* YHf2Ir3 (#123): DFT (r2SCAN) worst-axis resistivity scaling figure of merit ρ_0 × λ 20.4 ×10⁻¹⁶ Ω m²
* Sr2GdSbO6 (#14), 121Sb Mössbauer spectrum: DFT (r2SCAN) antimony isomer shift referenced to InSb 8.25 mm/s, Sb quadrupole interaction eQV_zz -0.41 mm/s, main component V_zz of the EFG tensor at Sb 0.92 ×10²¹ V/m², asymmetry parameter η of the Sb EFG tensor 0.94
* Y4ZnPSe2 (P2/m): DFT (r2SCAN) optical absorption per unit volume of a small spherical particle in water between 400 and 700 nm 21 μm²/μm³, optical absorption per unit volume of a small spherical particle in water between 700 and 1350 nm 11 μm²/μm³
* SrLa4Te5 (#12): r²SCAN+rVV10 mean imaginary dielectric constant ε₂ due to interband transitions at wavelengths of 800 to 2500 nm 12